C24H42As2Cl2Pd in P-1, No. 2 / HSE06 / calculated VBM–CBM gap: 3.5 eV
Cs3NaCr2Cl9 in P-3m1 / HSE06 / calculated VBM–CBM gap: 0.5 eV
HP-RbB3O5 / HSE06 / calculated VBM–CBM gap: 7.6 eV
Ag2AsSe3 in Imm2, No. 44 / r2SCAN+rVV10 / calculated VBM–CBM gap: 0.0 eV
CmTiO3Cl in C2/m, No. 12 / HSE06 / calculated VBM–CBM gap: 4.5 eV
TlCoSbF6 in P3, No. 143 / HSE06 / calculated VBM–CBM gap: 4.8 eV
K2TeF7 in C2/c, No. 15 / HSE06 / calculated VBM–CBM gap: 1.6 eV
Sr6ScAl(BO3)6 in R-3 / HSE06 / calculated VBM–CBM gap: 6.9 eV
BaCu8Mg2V6O26 in Pm, No. 6 / HSE06 / calculated VBM–CBM gap: 3.0 eV
C2H5N3O4S2 in P212121, No. 19 / HSE06 / calculated VBM–CBM gap: 5.3 eV